Simulation summary

Compound  Space group  Case  Method  Remark  Average electron effective mass [m_e]  lab value
Sr₂CaCl₆ (strontium calcium chloride)  #12  -  PBEsol  -  1.00  -
NaLi₂AcP₂ (sodium lithium actinium phosphide)  #164  -  PBEsol  -  0.41  -
plumbous bromide  #166  -  r²SCAN  -  0.45  -
ordered PbI₁.₅Br₀.₅  #164  on the lattice of Ba2I3Br  r²SCAN-L  -  0.62  -
CSe2  P42/mnm  at 1 GPa  GLLB-SC  doubtful  1.25  -
MgZnMo₂O₈ (magnesium zinc molybdenum oxide)  #3  -  r²SCAN  -  1.45  -
KHBr2  I4/mcm  +1.5% shear strain between [001] and [100]  BEEF-vdW  -  0.38  -
1T-hafnium(IV) selenide  -  +4.5% uniaxial strain along [1-100]  HLE17  -  0.56  -
AgBGeS₄  #82  -  MS0  -  0.43  -
Sr₂MoO₅ (strontium molybdenum oxide)  #5  -  PBEsol  doubtful  5.38  -
Hf₃ZrS₆Se₂  #12  -  rev-vdW-DF2  doubtful  0.58  -
LaFCl₂  #160  +1.5% uniaxial strain along [1-100], other dimensions held  HSE06+D3  -  1.33  -
chalcopyrite cadmium tin diphosphide  #122  +2% biaxial strain in the (100) plane  r²SCAN  -  0.06  unstrained CdSnP2 (I-42d): electron mass = 0.035 m_e (density-of-states)
In4AlAs4Sb  Imm2  -  r²SCAN  doubtful: the gap is so narrow that the bands may be inverted  0.03  -
BaSrRhH₅ (barium strontium rhodium hydride)  #44  +2.4% uniaxial strain along [100]  vdW-DF-cx  -  0.67  -
tetragonal SrSnO3  I4/mcm  at 3 GPa  PBEsol  -  0.30  -
CaAg2SnSe4  I-42m  on the lattice of CaAg2SnS4  mBJ  -  0.35  -
SrSnTi₂O₆ (strontium tin titanium oxide)  #146  -  LDA  doubtful  3.69  -
Nb2Co2SiGe  P-4m2  +1.2% uniaxial strain along [001]  HSE06  doubtful  1.34  -
FeNb₂S₆ (iron niobium sulfide)  #8  +1.6% uniaxial strain along [010], other dimensions held  MS0  doubtful  0.53  -
Sr3AsClBr2  P4/mmm  -  LAK  -  0.42  -
Zn2CrAl3O8  R-3m  -  MS-B86bl  -  1.09  -
CaAg₂TiSSe₃  #1  -  PBEsol  doubtful  1.16  -
Li2Ba2AsBi  P-6m2  on the lattice of Li2Ba2SbBi  PBEsol  -  0.34  -